Calculated properties

DFT (PBEsol) run on tetragonal AlCu₂ [No. 139] finished: bulk modulus = 145 GPa
MACE-MPA-0 (machine-learned potential) run on trigonal RuMoCSi [No. 156] finished: bulk modulus = 214 GPa
DFT (PBEsol) run on rock-salt scandium antimonide, under an applied pressure of 1.5 GPa finished: density of states within about 0.2 eV of the Fermi level = 0.187 states/eV per atom, mean Fermi velocity = 6.997 10⁵ m/s, shear modulus (Hill average) = 38.67 GPa, Young's modulus (Hill average) = 99.56 GPa, elastic constant C11 = 184.3 GPa, elastic constant C12 = 24.81 GPa
r2SCAN meta-GGA run on Pd [Fm-3m], -3% biaxial strain in the (001) plane, other dimensions held finished: resistivity from phonons at 300 K (in the basal plane) = 7.620 μΩ cm, resistivity from phonons at 300 K (along c) = 7.403 μΩ cm, electron-phonon coupling constant λ = 0.361, electrons' mean free path at 300 K = 8.863 nm; vs observed: unstrained Pd (Fm-3m): resistivity = 10.7 μΩ cm (291 K, conductivity); unstrained Pd (fcc, Fm-3m): resistivity = 10.8 μΩ cm (273 K)